First-principles data

W$_2$S$_3$Te in Pmc2$_1$, uniaxial [100] strain of -1.2% | PBE+D3(BJ) | lowest optical phonon frequency at Γ (imaginary shown as negative) 27.63 1/cm | direction-averaged optical dielectric constant 13.00 | n$_{avg}$ (long-wavelength limit, mean over directions) 3.606